Relaxed structures from a DFT study of an ordered monolayer of the alkyne C12H5F17 (R-C≡CH → RCC* + ½ H2, R = 1H,1H,2H,2H-perfluorodecyl) on bare Al(111)

They can include metastable forms, forms that only their symmetry keeps from distorting, and reference structures, such as a clean host or a free molecule. Many lattices were held, and may come from another functional. Learned potentials proposed many of the starting structures, and made any amorphous part.

A slab (16 Al, 12 C, 17 F and 4 H atoms), relaxed in rev-vdW-DF2 with the first 8 atoms held:
49
Lattice="-5.6405 0 0 0 -4.8848 0 0 0 42" pbc="T T F"
Al -2.82 -3.257 1
Al 0 -3.257 1
Al -4.23 -0.814 1
Al -1.41 -0.814 1
Al -4.23 -4.071 3.303
Al -1.41 -4.071 3.303
Al -2.82 -1.628 3.303
Al 0 -1.628 3.303
Al -1.452 -2.461 5.64
Al -0.012 -0.009 5.649
Al -2.871 -0.009 5.652
Al -4.215 -2.439 5.824
Al -1.406 -0.793 7.912
Al -0.105 -3.268 7.982
Al -2.897 -3.27 8.239
Al -4.256 -0.789 8.153
C -3.404 -2.149 9.828
C -3.718 -1.301 10.686
H -4.55 -4.385 11.422
H -2.156 -4.021 11.752
C -3.969 -0.372 11.777
C -2.632 -4.779 12.396
H -4.576 -0.879 12.549
H -1.945 -0.748 12.495
F -3.69 -3.095 13.712
C -2.86 -4.204 13.779
F -1.042 -2.683 13.829
F -0.645 -4.801 14.359
C -1.54 -3.776 14.5
F -3.492 -0.253 14.566
C -1.671 -3.436 16.028
F -5.514 -1.87 16.129
F -2.585 -2.43 16.152
F -5.065 -3.999 16.573
F -2.132 -4.547 16.67
C -0.336 -2.999 16.737
C -0.484 -2.717 18.281
F -1.393 -1.714 18.45
F -4.322 -1.159 18.406
F -3.871 -3.294 18.828
F -0.947 -3.846 18.89
C -4.789 -2.297 18.995
C -4.927 -2.032 20.535
F -0.187 -1.03 20.74
F -3.083 -0.492 20.703
F -5.368 -3.164 21.156
F -2.681 -2.6 21.189
C -3.599 -1.612 21.251
F -3.882 -1.368 22.551

A slab (16 Al, 12 C, 17 F and 4 H atoms), relaxed in rev-vdW-DF2 with the first 8 atoms held:
49
Lattice="2.8203 4.8848 0 -2.8203 4.8848 0 0 0 42" pbc="T T F"
Al 0 1.628 1
Al -1.41 4.071 1
Al 1.41 4.071 1
Al 0 6.513 1
Al 0 3.257 3.303
Al -1.41 5.699 3.303
Al 1.41 5.699 3.303
Al 0 8.141 3.303
Al -2.811 4.87 5.638
Al -1.366 2.414 5.676
Al 0.042 4.871 5.662
Al 1.398 2.426 5.766
Al -1.465 4.145 7.947
Al 0.076 6.508 8.004
Al 1.427 4.096 8.195
Al 0.008 1.637 8.337
C 0.503 2.783 9.907
C 0.845 3.653 10.728
H 2.239 4.946 11.634
H 0.57 5.543 11.606
C 1.184 4.633 11.748
C 0.954 4.053 13.158
H 1.594 3.174 13.321
H -0.093 3.73 13.275
F 0.448 6.191 14.069
F -0.259 0.627 14.162
C 1.248 5.073 14.238
C 1.009 4.498 15.667
F 1.713 3.327 15.75
F -0.329 4.212 15.774
F 0.959 6.666 16.67
F -0.033 0.555 16.945
C 1.424 5.401 16.878
C 0.863 4.88 18.249
F 1.029 3.525 18.301
F -0.468 5.174 18.307
F -1.099 1.958 19.303
C 1.552 5.505 19.508
F 2.776 4.922 19.669
F 0.111 4.085 20.795
C 0.718 5.308 20.828
F -0.245 6.275 20.886
F -0.398 1.574 22.046
C 1.586 5.381 22.126
F 2.332 4.244 22.22
F -0.206 4.567 23.503
C 0.764 5.51 23.451
F 0.197 6.729 23.555
F 1.6 5.331 24.498

A slab (16 Al, 12 C, 17 F and 4 H atoms), relaxed in rev-vdW-DF2 with the first 8 atoms held:
49
Lattice="-5.6405 0 0 0 -4.8848 0 0 0 42" pbc="T T F"
Al -2.82 -3.257 1
Al 0 -3.257 1
Al -4.23 -0.814 1
Al -1.41 -0.814 1
Al -4.23 -4.071 3.303
Al -1.41 -4.071 3.303
Al -2.82 -1.628 3.303
Al 0 -1.628 3.303
Al -1.404 -2.375 5.648
Al -5.637 -4.856 5.659
Al -2.833 -4.882 5.717
Al -4.227 -2.36 5.673
Al -2.796 -3.238 7.859
Al -5.617 -3.233 8.003
Al -1.38 -0.792 8.086
Al -4.224 -0.793 8.262
C -2.984 -0.843 9.85
C -1.991 -0.794 10.602
H -0.142 -4.795 10.977
C -0.809 -0.662 11.444
H -0.237 -1.607 11.452
H -1.813 -4.266 12.916
F -4.989 -3.519 12.949
C -1.111 -0.23 12.894
F -4.475 -0.746 13.384
H -1.56 -1.054 13.47
C -5.457 -4.677 13.555
C -5.603 -4.392 15.082
F -0.876 -3.378 15.216
F -3.783 -2.871 15.254
F -0.474 -0.634 15.664
F -3.389 -0.128 15.691
C -4.288 -3.996 15.84
C -4.468 -3.724 17.379
F -5.367 -2.71 17.532
F -2.646 -2.194 17.555
F -4.964 -4.853 17.959
F -2.237 -4.339 17.963
C -3.14 -3.33 18.126
C -3.311 -3.07 19.668
F -4.214 -2.063 19.84
F -1.516 -1.506 19.87
F -1.055 -3.648 20.238
F -3.789 -4.203 20.26
C -1.989 -2.666 20.406
C -2.133 -2.444 21.949
F -3.079 -1.524 22.228
F -0.943 -2.004 22.419
F -2.444 -3.598 22.576

A slab (20 Al, 12 C, 17 F and 4 H atoms), relaxed in rev-vdW-DF2 with the first 10 atoms held:
53
Lattice="-7.0507 2.4424 0 0 -4.8848 0 0 0 42" pbc="T T F"
Al -2.82 -3.257 1
Al 0 -3.257 1
Al -4.23 -0.814 1
Al -1.41 -0.814 1
Al -5.64 1.628 1
Al -1.41 -4.071 3.303
Al -5.64 -1.628 3.303
Al -2.82 -1.628 3.303
Al 0 -1.628 3.303
Al -4.23 0.814 3.303
Al -4.282 -2.478 5.617
Al -1.419 -2.467 5.63
Al -5.685 -0.027 5.616
Al -2.83 -0.007 5.629
Al -7.028 2.423 5.787
Al -4.241 -0.789 7.903
Al -2.864 -3.277 8.008
Al -1.471 -0.868 7.983
Al -0.039 -3.265 8.173
Al -5.68 1.583 8.264
C -6.209 -2.164 9.83
C -6.531 -1.323 10.69
H -1.73 -2.003 11.134
H -6.346 0.569 11.602
C -6.85 -0.401 11.767
H -1.845 -3.594 11.935
C -1.319 -2.628 11.947
H -6.434 -0.825 12.697
F -3.631 -0.817 12.822
F -3.733 -2.97 13.328
C -1.586 -1.95 13.273
F -1.013 -0.687 13.289
C -3.101 -1.795 13.629
F -1 -2.665 14.298
F -5.698 -1.997 14.919
F -5.129 0.148 14.877
C -3.382 -1.45 15.137
C -4.869 -1.056 15.464
F -2.57 -0.413 15.491
F -3.062 -2.544 15.887
F -0.461 -3.844 16.845
F -6.875 0.727 16.757
C -5.176 -0.942 17.004
C -6.639 -0.48 17.348
F -4.294 -0.05 17.543
F -4.98 -2.161 17.583
F -1.697 -1.204 18.613
F -2.225 -3.32 18.87
C -6.93 -0.325 18.88
C -1.352 -2.356 19.227
F -6.107 0.632 19.397
F -6.685 -1.505 19.519
F -1.433 -2.174 20.565

A slab (20 Al, 12 C, 17 F and 4 H atoms), relaxed in rev-vdW-DF2 with the first 10 atoms held:
53
Lattice="-7.0507 2.4424 0 0 -4.8848 0 0 0 42" pbc="T T F"
Al -2.82 -3.257 1
Al 0 -3.257 1
Al -4.23 -0.814 1
Al -1.41 -0.814 1
Al -5.64 1.628 1
Al -1.41 -4.071 3.303
Al -5.64 -1.628 3.303
Al -2.82 -1.628 3.303
Al 0 -1.628 3.303
Al -4.23 0.814 3.303
Al -4.242 -2.454 5.621
Al -5.686 -0.031 5.604
Al -2.828 -0.025 5.628
Al -0.053 -0.025 5.624
Al -1.398 -2.44 5.813
Al -5.649 1.619 7.907
Al -2.886 -3.328 7.98
Al -4.256 -0.854 8.012
Al -0.029 -3.297 8.187
Al -1.439 -0.814 8.254
C -0.913 -1.904 9.849
C -0.719 -2.72 10.769
H -2.534 0.05 11.344
H -0.113 -4.538 11.681
C -0.757 -3.661 11.877
H -2.886 -3.233 12.043
C -2.222 -4.107 12.113
H -0.364 -3.164 12.782
F -4.236 -1.302 13.075
F -4.692 0.841 13.384
C -2.404 0.161 13.481
F -1.661 -1.001 13.598
C -3.898 -0.191 13.81
F -1.945 -3.86 14.452
F -5.88 -2.115 15.04
F -6.539 0.002 15.141
C -4.2 -0.445 15.329
C -5.666 -0.917 15.655
F -3.326 -1.392 15.778
F -3.98 0.724 15.997
F -0.725 -0.149 16.816
F -1.226 -2.898 17.171
C -5.967 -1.07 17.193
C -0.396 -3.92 17.532
F -5.131 -2.018 17.708
F -5.715 0.122 17.801
F -2.805 -0.311 18.609
C -0.646 -4.238 19.049
F -2.765 -3.14 19.39
F -0.064 -0.546 19.352
C -2.159 0.54 19.438
F -0.091 -3.27 19.833
F -2.246 0.065 20.7

A slab (20 Al, 12 C, 17 F and 4 H atoms), relaxed in rev-vdW-DF2 with the first 10 atoms held:
53
Lattice="-7.0507 2.4424 0 0 -4.8848 0 0 0 42" pbc="T T F"
Al -2.82 -3.257 1
Al 0 -3.257 1
Al -4.23 -0.814 1
Al -1.41 -0.814 1
Al -5.64 1.628 1
Al -1.41 -4.071 3.303
Al -5.64 -1.628 3.303
Al -2.82 -1.628 3.303
Al 0 -1.628 3.303
Al -4.23 0.814 3.303
Al -4.24 -2.471 5.627
Al -1.366 -2.484 5.6
Al -2.821 -0.01 5.613
Al -7.006 2.425 5.638
Al -5.657 0.006 5.803
Al -1.423 -0.841 7.885
Al -2.825 -3.315 7.998
Al -4.201 -0.911 7.985
Al -7.046 -0.896 8.18
Al -5.614 1.587 8.3
C -6.315 0.516 9.842
C -6.778 -0.328 10.636
H -2.115 0.482 11.062
H -6.745 -2.242 11.51
C -0.13 -3.685 11.693
C -1.662 -3.8 11.87
H -2.129 -2.805 11.852
H -6.736 -0.869 12.631
F -4.02 -0.695 12.809
F -4.105 -3.402 13.187
C -1.963 0.439 13.205
F -1.422 -0.837 13.25
C -3.482 0.322 13.557
F -1.364 -3.724 14.218
F -6.099 0.507 14.793
F -5.437 -1.606 14.96
C -3.762 0.077 15.085
C -5.236 -0.343 15.433
F -2.926 -0.908 15.524
F -3.472 -3.652 15.746
F -0.315 -4.332 16.718
F -0.83 -2.187 16.905
C -5.567 -0.313 16.971
C -7.036 -0.725 17.342
F -5.374 0.954 17.433
F -4.706 -1.159 17.613
F -2.49 -4.018 18.518
C -0.207 -3.377 18.885
F -6.815 -2.178 19.221
C -1.705 -3.266 19.323
F -2.127 -1.984 19.278
F -6.551 -0.016 19.605
F -1.826 -3.714 20.592

A slab (20 Al atoms), relaxed in rev-vdW-DF2 with the first 10 atoms held:
20
Lattice="-7.0507 2.4424 0 0 -4.8848 0 0 0 42" pbc="T T F"
Al -2.82 -3.257 1
Al 0 -3.257 1
Al -4.23 -0.814 1
Al -1.41 -0.814 1
Al -5.64 1.628 1
Al -1.41 -4.071 3.303
Al -5.64 -1.628 3.303
Al -2.82 -1.628 3.303
Al 0 -1.628 3.303
Al -4.23 0.814 3.303
Al -0.002 -4.882 5.643
Al -4.236 -2.44 5.642
Al -1.412 -2.44 5.64
Al -5.645 0.003 5.641
Al -2.825 0.002 5.641
Al -2.815 -3.265 8.008
Al -7.041 -0.824 8.015
Al -4.228 -0.821 8.021
Al -1.399 -0.825 8.012
Al -5.633 1.621 8.021

A slab (24 Al, 12 C, 17 F and 4 H atoms), relaxed in rev-vdW-DF2 with the first 12 atoms held:
57
Lattice="-1.4101 7.3272 0 -5.6405 0 0 0 0 42" pbc="T T F"
Al -5.641 1.628 1
Al -2.82 1.628 1
Al -4.23 4.071 1
Al -1.41 4.071 1
Al -5.641 6.513 1
Al -2.82 6.513 1
Al -4.23 0.814 3.303
Al -1.41 0.814 3.303
Al -5.641 3.257 3.303
Al -2.82 3.257 3.303
Al -4.23 5.699 3.303
Al -1.41 5.699 3.303
Al -4.232 2.481 5.635
Al -2.832 4.884 5.633
Al -4.242 7.32 5.644
Al -1.418 7.307 5.607
Al -1.42 2.481 5.654
Al -5.658 4.847 5.739
Al -5.676 1.546 7.896
Al -2.844 1.623 7.986
Al -5.66 6.524 7.978
Al -2.854 6.47 8.071
Al -4.244 4.045 8.186
Al -1.475 4.066 8.25
C -5.858 3.847 9.795
C -4.953 3.74 10.646
H -2.922 1.843 10.856
H -3.126 4.256 11.558
C -3.976 3.564 11.709
C -3.459 2.109 11.784
H -4.302 1.41 11.902
F -1.213 0.187 12.018
H -4.45 3.841 12.669
F -1.416 2.772 12.812
C -2.516 1.941 12.953
C -1.975 0.482 13.124
F -4.459 6.957 13.135
F -1.305 5.687 13.544
F -3.147 2.312 14.122
F -5.641 1.026 14.321
C -1.109 0.229 14.41
C -2.042 6.073 14.629
F -3.145 5.272 14.714
F -5.651 3.942 15.144
F -1.832 0.6 15.503
F -5.689 6.631 15.818
C -1.176 5.87 15.933
C -6.379 4.387 16.212
F -1.852 3.612 16.342
F -4.375 2.205 16.766
F -1.894 6.305 17.008
F -4.379 4.945 17.411
C -5.515 4.197 17.508
C -5.076 2.721 17.797
F -0.509 1.936 18.035
F -6.231 4.617 18.592
F -4.288 2.723 18.896

A slab (24 Al, 12 C, 17 F and 4 H atoms), relaxed in rev-vdW-DF2 with the first 12 atoms held:
57
Lattice="-8.4608 0 0 0 -4.8848 0 0 0 42" pbc="T T F"
Al -5.641 -3.257 1
Al -2.82 -3.257 1
Al 0 -3.257 1
Al -7.051 -0.814 1
Al -4.23 -0.814 1
Al -1.41 -0.814 1
Al -7.051 -4.071 3.303
Al -4.23 -4.071 3.303
Al -1.41 -4.071 3.303
Al -5.641 -1.628 3.303
Al -2.82 -1.628 3.303
Al 0 -1.628 3.303
Al -5.67 -4.878 5.646
Al -2.84 -4.862 5.693
Al -0.003 -4.884 5.658
Al -4.261 -2.449 5.663
Al -1.433 -2.416 5.662
Al -7.022 -2.435 5.801
Al -0.081 -3.277 7.997
Al -4.226 -0.746 7.988
Al -2.867 -3.214 8.079
Al -1.431 -0.808 8.067
Al -7.079 -0.787 8.16
Al -5.689 -3.248 8.327
C -6.263 -2.157 9.909
C -6.694 -1.323 10.726
H -7.667 -4.389 11.156
F -0.89 -2.291 11.425
C -7.15 -0.328 11.686
F -1.584 -0.199 11.692
F -3.399 -2.837 12.047
H -6.264 -4.751 12.152
C -0.969 -1.254 12.333
F -3.955 -0.793 12.703
C -8.052 -0.862 12.817
C -3.394 -1.973 13.102
H -7.599 -1.742 13.297
F -5.43 -3.082 13.434
C -1.901 -1.725 13.498
H -8.17 -0.079 13.583
F -1.364 -2.885 14.002
C -4.362 -2.63 14.171
F -1.87 -0.784 14.494
F -3.726 -3.692 14.735
F -5.656 -0.722 14.771
C -4.965 -1.762 15.327
F -6.955 -3.096 15.496
F -3.952 -1.282 16.1
C -5.964 -2.546 16.264
F -7.399 -0.699 16.76
F -5.272 -3.539 16.892
C -6.666 -1.682 17.364
F -0.211 -2.999 17.588
F -5.717 -1.118 18.162
C -7.657 -2.46 18.297
F -7.025 -3.437 18.98
F -8.172 -1.577 19.183

A slab (24 Al atoms), relaxed in rev-vdW-DF2 with the first 12 atoms held:
24
Lattice="-8.4608 0 0 0 -4.8848 0 0 0 42" pbc="T T F"
Al -5.641 -3.257 1
Al -2.82 -3.257 1
Al 0 -3.257 1
Al -7.051 -0.814 1
Al -4.23 -0.814 1
Al -1.41 -0.814 1
Al -7.051 -4.071 3.303
Al -4.23 -4.071 3.303
Al -1.41 -4.071 3.303
Al -5.64 -1.628 3.303
Al -2.82 -1.628 3.303
Al 0 -1.628 3.303
Al -8.458 -4.856 5.678
Al -5.64 -4.856 5.677
Al -2.817 -4.855 5.681
Al -7.051 -2.413 5.677
Al -4.231 -2.413 5.68
Al -1.409 -2.412 5.682
Al -5.639 -3.217 8.058
Al -2.819 -3.219 8.063
Al 0 -3.218 8.065
Al -7.051 -0.774 8.06
Al -4.227 -0.775 8.059
Al -1.411 -0.777 8.068

A slab (24 Al, 12 C, 17 F and 4 H atoms), relaxed in rev-vdW-DF2 with the first 12 atoms held:
57
Lattice="-8.4608 0 0 0 -4.8848 0 0 0 42" pbc="T T F"
Al -5.641 -3.257 1
Al -2.82 -3.257 1
Al 0 -3.257 1
Al -7.051 -0.814 1
Al -4.23 -0.814 1
Al -1.41 -0.814 1
Al -7.051 -4.071 3.303
Al -4.23 -4.071 3.303
Al -1.41 -4.071 3.303
Al -5.641 -1.628 3.303
Al -2.82 -1.628 3.303
Al 0 -1.628 3.303
Al -1.378 -2.432 5.647
Al -2.79 -0.003 5.648
Al -5.628 -4.866 5.655
Al -7.058 -2.445 5.66
Al -4.206 -2.422 5.679
Al -0.038 -4.876 5.826
Al -5.611 -3.257 8.027
Al -2.81 -3.194 7.982
Al -6.966 -0.836 8.003
Al -4.165 -0.773 8.039
Al -8.437 -3.237 8.199
Al -1.354 -0.808 8.364
C -0.736 -4.642 9.955
H -6.61 -2.269 10.756
C -0.324 -3.929 10.886
F -4.682 -0.874 11.333
H -6.193 -3.821 11.512
C -6.717 -2.869 11.677
F -3.944 -2.896 11.868
C -8.21 -3.123 11.954
H -0.286 -2.161 12.039
C -4.55 -1.777 12.37
F -2.581 -0.543 12.571
C -6.011 -2.132 12.792
H -8.33 -3.653 12.915
F -6.659 -0.942 13.089
C -3.555 -1.08 13.373
F -2.204 -2.983 13.841
F -5.989 -2.864 13.959
F -4.23 -0.074 14.001
F -0.828 -0.609 14.381
C -2.822 -1.937 14.465
C -1.722 -1.139 15.267
F -3.736 -2.412 15.354
F -0.256 -2.989 15.618
F -2.348 -0.135 15.946
F -7.378 -0.631 16.159
C -0.889 -1.985 16.296
C -8.245 -1.174 17.059
F -1.741 -2.521 17.215
F -6.683 -2.965 17.446
F -0.386 -0.176 17.773
C -7.381 -1.995 18.073
F -6.504 -1.144 18.656
F -8.148 -2.548 19.036

A slab (24 Al atoms), relaxed in rev-vdW-DF2 with the first 12 atoms held:
24
Lattice="-1.4101 7.3272 0 -5.6405 0 0 0 0 42" pbc="T T F"
Al -5.641 1.628 1
Al -2.82 1.628 1
Al -4.23 4.071 1
Al -1.41 4.071 1
Al -5.641 6.513 1
Al -2.82 6.513 1
Al -4.23 0.814 3.303
Al -1.41 0.814 3.303
Al -5.641 3.257 3.303
Al -2.82 3.257 3.303
Al -4.23 5.699 3.303
Al -1.41 5.699 3.303
Al -4.235 2.431 5.67
Al -1.414 2.431 5.67
Al -5.644 4.873 5.668
Al -2.824 4.873 5.668
Al -4.235 7.315 5.667
Al -1.414 7.315 5.667
Al -5.66 1.589 8.088
Al -2.84 1.588 8.089
Al -4.25 4.031 8.095
Al -1.428 4.031 8.097
Al -5.658 6.473 8.089
Al -2.838 6.474 8.088
